Computed values

Crystal & Space group & Theory & Result \\
\hline
Ga$_5$AgRh$_4$ & P4/mmm & r²SCAN & DOS at the Fermi level 0.33 per eV per atom \\
Cu$_3$AsSe$_2$S$_2$ & C2 & HSE06 & calculated electronic band gap 0.25 eV \\
CsCl-type HgLa & - & r²SCAN & calculated electronic band gap 0.00 eV \\
Sn$_3$Se$_2$S & P$\bar{3}$m1 & r2SCAN+rVV10 & average atomic basin volume of tin from Bader analysis 23.0 Å^3; average atomic basin volume of selenium from Bader analysis 29.8 Å^3; average atomic basin volume of sulfur from Bader analysis 26.6 Å^3 \\